DFT results

* MgPb3O4 (space group I4mm, No. 107): DFT-LDA (remark: doubtful: the cell and its end members may not have kept one structure) energy of mixing from PbO and MgO in the P4/nmm structure 24.47 meV/atom